Simulation summary

- gaseous TiH3(SH)⁻, doublet, anion of: trihydrido(sulfanyl)titanium: ωB97X-D3(BJ) distance from the titanium centre to a ligand hydrogen atom 1.791 Å, r(Ti-S) 2.390 Å, smallest H–Ti–H valence angle 105 deg, largest angle subtended at Ti by two H atoms 114 deg, minimum H-Ti-S angle 108 deg, largest hydrogen–titanium–sulfur bond angle 115 deg